Simulation summary

According to r2SCAN, a Ga atom (bonded to 5 O; 3.81 Å from the defect) at interstitial H (charge -1; as a hydroxyl; nearest metals Ga at 2.4 Å, Ga at 2.6 Å, In at 2.7 Å, Ga at 2.9 Å and In at 2.9 Å) in amorphous indium gallium oxide with an atomic In:Ga ratio of 1:2 (remark: not checked against measurements; a learned potential made the glass; metals trap two of the electrons, and in HSE06 such forms are almost never as stable as charge +1; includes a lasting rearrangement of the glass; without the cell's charged background, about 0.2 eV higher per unit of positive charge; with the core hole its sign may differ) has an initial-state Ga 1s binding-energy shift (relative to its element's mean in the defect-free film) of -0.14 eV and an initial-state Ga 1s binding-energy shift (relative to the same atom without the defect) of 0.13 eV.
According to r2SCAN, a Ga atom (neighbours O at 1.80, 1.82, 1.82 and 1.88 Å; nearest metal Ga at 2.89 Å; 2.51 Å from the defect) at interstitial H (charge +1; as a hydroxyl; nearest metals Ga at 2.5 Å, Ga at 2.5 Å, Ga at 2.8 Å, Ga at 2.9 Å and Ga at 3.2 Å) in amorphous Ga2O3 (a-Ga2O3) (remark: not checked against measurements; a learned potential made the glass; includes a lasting rearrangement of the glass; without the cell's charged background, about 0.2 eV higher per unit of positive charge; with the core hole its sign may differ) has an initial-state Ga 1s binding-energy shift (relative to its element's mean in the defect-free film) of 0.41 eV and an initial-state Ga 1s binding-energy shift (relative to the same atom without the defect) of 0.26 eV.